DFT results

According to r2SCAN, C2SiV (P3m1) has a lattice constant a of 3.112 Å and a lattice constant c of 15.60 Å.
According to r2SCAN, Sr2NiPt3Si4 (P-4m2) has a lattice constant a of 4.241 Å, a lattice constant c of 9.936 Å, a density of 8.654 g/cm³, a mean distance to the nearest neighbour of 2.607 Å and a mean distance from Si to its 4 nearest neighbours of 2.447 Å.
According to r2SCAN, the point defect Fe_{Si} in Ir2Si (Pnma) (1 in every 8 substituted) has a lattice constant a of 5.265 Å, a lattice constant b of 3.997 Å, a lattice constant c of 7.678 Å, a mean distance from the doped site to its 7 nearest neighbours of 2.533 Å and a change in volume per atom of 0.146 %.
At the r2SCAN level, the point defect Ge_{Pt} (next to 11 Pt and 1 Ti) in Pt8Ti (I4/mmm) (doped with 2.5% germanium) shows a lattice constant a of 8.371 Å, a lattice constant c of 3.895 Å, a mean distance from the doped site to its 12 nearest neighbours of 2.780 Å and a change in volume per atom of 0.047 %.
According to r2SCAN, the point defect Mn_{Ti} (site 1 of 3) in SiTi5 (Cmmm) (1 in every 30 substituted) has a lattice constant a of 4.020 Å, a lattice constant b of 11.86 Å, a lattice constant c of 3.993 Å, a mean distance from the doped site to its 12 nearest neighbours of 2.740 Å and a change in volume per atom of -1.549 %.
According to r2SCAN, Hf5MoSi4 (P4/m) has a lattice constant a of 6.831 Å and a lattice constant c of 3.693 Å.
At the r2SCAN+D3(BJ) level, BiSe3Si (R-3) shows a lattice constant a of 6.794 Å and a lattice constant c of 20.50 Å.
At the r2SCAN level, As7Ga2In5 (P1) shows a lattice constant a of 4.226 Å, a lattice constant b of 7.323 Å and a lattice constant c of 12.70 Å.
According to r2SCAN, Hf15NbRh4Zn4 (I4mm) has a lattice constant a of 6.501 Å and a lattice constant c of 21.48 Å.
According to r2SCAN, the point defect Zn_{In} in CuHfInSe3 (Cmcm) (1 in every 6 substituted) has a lattice constant a of 3.818 Å, a lattice constant b of 14.37 Å, a lattice constant c of 10.11 Å, a mean distance from the doped site to its 12 nearest neighbours of 3.489 Å and a change in volume per atom of -0.858 %.
At the r2SCAN level, Fe2PSiY (I4mm) shows a lattice constant a of 3.871 Å and a lattice constant c of 9.432 Å.
According to r2SCAN, AgSn (I4/m) has a lattice constant a of 10.71 Å, a lattice constant c of 3.147 Å, a density of 8.345 g/cm³, a mean distance to the nearest neighbour of 2.885 Å and a shortest distance between two atoms of 2.859 Å.